Simulation summary

| Formula | Symmetry | Theory | Result |
|---|---|---|---|
| Ca₃SeS₂ | #164 | r2SCAN | single-axis rms displacement u_rms (Ca, 298 K) 0.091 Å; single-axis rms displacement u_rms (Se, 298 K) 0.086 Å; single-axis rms displacement u_rms (S, 298 K) 0.088 Å |
| IrF₄ | #43 | r2SCAN | single-axis rms displacement u_rms (Ir, 298 K) 0.093 Å; single-axis rms displacement u_rms (F, 298 K) 0.127 Å |
| LaYV₂O₈ | #119 | r2SCAN | single-axis rms displacement u_rms (La, 298 K) 0.072 Å; single-axis rms displacement u_rms (Y, 298 K) 0.076 Å; single-axis rms displacement u_rms (V, 298 K) 0.072 Å; single-axis rms displacement u_rms (O, 298 K) 0.103 Å |
| Ba₆Sc₂W₃O₁₈ | #166 | r2SCAN | single-axis rms displacement u_rms (Ba, 298 K) 0.080 Å; single-axis rms displacement u_rms (Sc, 298 K) 0.063 Å; single-axis rms displacement u_rms (W, 298 K) 0.057 Å; single-axis rms displacement u_rms (O, 298 K) 0.086 Å |
| Zn₂SiF₈ | #12 | r2SCAN | single-axis rms displacement u_rms (Zn, 298 K) 0.093 Å; single-axis rms displacement u_rms (Si, 298 K) 0.079 Å; single-axis rms displacement u_rms (F, 298 K) 0.106 Å |
| SrMn₂As₂ | #139 | r2SCAN | single-axis rms displacement u_rms (Sr, 298 K) 0.122 Å; single-axis rms displacement u_rms (Mn, 298 K) 0.100 Å; single-axis rms displacement u_rms (As, 298 K) 0.098 Å |
| Nb₂AlC MAX phase | #194 | r2SCAN | single-axis rms displacement u_rms (Nb, 298 K) 0.053 Å; single-axis rms displacement u_rms (Al, 298 K) 0.082 Å; single-axis rms displacement u_rms (C, 298 K) 0.062 Å |
| EuNi₂As₂ | #139 | r2SCAN | single-axis rms displacement u_rms (Eu, 298 K) 0.082 Å; single-axis rms displacement u_rms (Ni, 298 K) 0.114 Å; single-axis rms displacement u_rms (As, 298 K) 0.095 Å |
| Cu2WTe4 | P-42m | r2SCAN+rVV10 | single-axis rms displacement u_rms (Cu, 298 K) 0.126 Å; single-axis rms displacement u_rms (W, 298 K) 0.098 Å; single-axis rms displacement u_rms (Te, 298 K) 0.123 Å |
| La₂O₂(SeO₄) | #15 | r2SCAN | single-axis rms displacement u_rms (La, 298 K) 0.077 Å; single-axis rms displacement u_rms (Se, 298 K) 0.077 Å; single-axis rms displacement u_rms (O, 298 K) 0.102 Å |
| KBeF₃ | #19 | r2SCAN | single-axis rms displacement u_rms (K, 298 K) 0.154 Å; single-axis rms displacement u_rms (Be, 298 K) 0.127 Å; single-axis rms displacement u_rms (F, 298 K) 0.163 Å |
| Mg₂ZnF₆ | #164 | r2SCAN | single-axis rms displacement u_rms (Mg, 298 K) 0.086 Å; single-axis rms displacement u_rms (Zn, 298 K) 0.091 Å; single-axis rms displacement u_rms (F, 298 K) 0.095 Å |